Q: What does LDA give for VZn3 (space group Fm-3m, no. 225)?
A: The DOS near E_F (about ±0.2 eV) is 0.915 states/eV per atom, the Fermi velocity averaged over the Fermi surface is 2.626 10⁵ m/s and the electron spin polarization in an energy window around E_F is 58.21 %.

Task: estimate the WC result for NiAs-type AlAs (space group P63/mmc, no. 194) (uniaxial strain ε = +2% along [0001]).
Answer: DOS near E_F (about ±0.2 eV) 0.226 states/eV per atom and Fermi velocity averaged over the Fermi surface 6.193 10⁵ m/s

Q: What does PBEsol give for Tm2In (space group P63/mmc, no. 194) (at p = 3 GPa) (remark: doubtful)?
A: The DOS near E_F (about ±0.2 eV) is 5.929 states/eV per atom.

Q: What does BLYP give for TaVN2 (space group Pmm2, no. 25)?
A: The DOS near E_F (about ±0.2 eV) is 0.102 states/eV per atom.

Task: estimate the r2SCAN+rVV10+SOC result for PdIn2 (space group I4/mcm) (+1.6% biaxial strain in the (100) plane).
Answer: DOS near E_F (about ±0.2 eV) 0.368 states/eV per atom

Q: What does r2SCAN give for Rh2PtCu2Al3 (space group Cmm2)?
A: The DOS near E_F (about ±0.2 eV) is 0.341 states/eV per atom.

Q: What does WC give for AgInSb2 (space group Pmm2, no. 25)?
A: The DOS near E_F (about ±0.2 eV) is 0.508 states/eV per atom and the Fermi velocity averaged over the Fermi surface is 7.756 10⁵ m/s.

Q: What does PBEsol give for Y2AlSi2 (space group Immm, no. 71) (biaxially strained by +1% in the (001) plane)?
A: The DOS near E_F (about ±0.2 eV) is 0.497 states/eV per atom, the energy difference ΔE with respect to the unstrained lattice is 2.210 meV per atom and the half-trace of the in-plane stress tensor (compression negative) is 1.774 GPa.